Calculated properties

When a 2D sheet of Pd2PtSeS5 is calculated with DFT (PBE) (remark: doubtful: it includes the strain energy of another functional's geometry), the E_mix (reference: Pt3SeS5 and Pd3SeS5 sheets of the same type) is -0.206 meV atom⁻¹.
When a 2D sheet of PdPt2SeS5 is calculated with DFT (PBE) (remark: doubtful: it includes the strain energy of another functional's geometry), the E_mix (reference: Pt3SeS5 and Pd3SeS5 sheets of the same type) is 0.003 meV atom⁻¹.